Calculated properties

Task: estimate the AM05 result for BaSrMgMoO6 [No. 216] (remark: doubtful: it includes the strain energy of another functional's geometry).
Answer: energy relative to the composition-weighted average of Ba2MgMoO6 and Sr2MgMoO6 in their Fm-3m forms 5.061 meV per atom